DFT results

## Ru(0001) (bare) versus SiOCH, represented by methylated amorphous SiO2 with 2.8 Si–CH3 and 1.4 OH per nm², initial uptake of RuO4 after the inhibitor hexafluoroacetylacetone (enol) (100 Pa; a full layer wherever it stays), precursor at 10 Pa
transition-state theory on rev-vdW-DF2//r2SCAN+rVV10 (no better than guessing on published processes) results
remark: this method missed its lab check on sticking probabilities; first steps on ideal surfaces, not a film's selectivity; one patch of a glass that a learned potential made; the slab may have a lower form; this approach missed its lab check on selectivity; uptake on Ru(0001) is rough; uptake on SiOCH may be too low
decadic logarithm of the uptake rate ratio r(Ru(0001))/r(SiOCH) at 150 °C: 4.3
decadic logarithm of the uptake rate ratio r(Ru(0001))/r(SiOCH) at 250 °C: 3.6
decadic logarithm of the uptake rate ratio r(Ru(0001))/r(SiOCH) at 350 °C: 3.1